Compound & System & Method & Remark & Result \\
\hline
pristine Ru(0001) & surface Ru atom (bonded to 9 Ru, and to C of the adsorbate; level with the adsorbate-free surface's top heavy atom; one of 3 alike) beside reacted ZnMe2 (split into CH3Zn (on Ru) and CH3 (on Ru)), adsorbed at an areal density of 0.99/nm² & RPBE ΔSCF on r2SCAN+rVV10 geometries & its lab check passed, but had no case like this; other products may be lower & core-level Ru 3d5/2 binding energy (from the Fermi level, calibrated to one measured line) 279.79 eV; core-level Ru 3d5/2 binding-energy shift (relative to the substrate's own line) -0.21 eV \\
clean RuAl(110) & surface Ru atom (bonded to 6 Al and 4 Ru, and to 2 C of the adsorbate; 0.2 Å above the adsorbate-free surface's top heavy atom) beside reacted MgCp2 (split into C5H5Mg (on Al and Ru) and C5H5 (on Ru)), adsorbed at an areal density of 1.00/nm² & RPBE ΔSCF on r2SCAN+rVV10 geometries & its lab check passed, but had no case like this; its calibration, in a metal, may not carry over; other products may be lower & core-level Ru 3d5/2 binding energy (from the Fermi level, calibrated to one measured line) 279.01 eV \\